A nanosheet of antimony(III) telluride (under an in-plane biaxial strain of -2%) was studied in r²SCAN, where its calculated energy gap equals 1.0 eV.
Within MACE-MPA-0 (machine-learned potential), wurtzite GaAs (P63mc) (+3.6% uniaxial strain along [0001], other dimensions held) is found to have a strain energy E_s of 12.04 meV/atom and a σ (uniaxial, tension positive) of 4.286 GPa.
Within GGA-PBEsol, a nanosheet of CuTeMoO6 is found to have an E_vac − E_VBM of 7.3 eV.
Within PBE+D4, Ga2Al2AsP3 (Fmm2) (+2% uniaxial deformation along [010]) is found to have a directionally averaged hole effective mass (harmonic mean) of 0.254 mₑ, a strain energy E_s of 3.088 meV/atom and a σ (uniaxial, tension positive) of 2.418 GPa.
Within GGA-PBE, Co5Ru3 (P-6m2) is found to have a net magnetization of 1.0 μ_B/atom.
Within GGA-PBE, Sr3VMoO7 (I4mm) is found to have a calculated energy gap of 0.0 eV.
Hf3ZrC4 (Pm-3m) was studied in GGA-PBEsol, where its bulk modulus equals 251 GPa.
Within GGA-PBEsol, Na2HfMoO6 (R3) (+1.5% strain along the [1-100] axis, no transverse cell relaxation) is found to have an average nearest-neighbor distance of 2.028 Å, a minimum distance from Na to its nearest neighbors of 2.424 Å and a longest Na–X distance (X = first-shell neighbor) of 2.459 Å.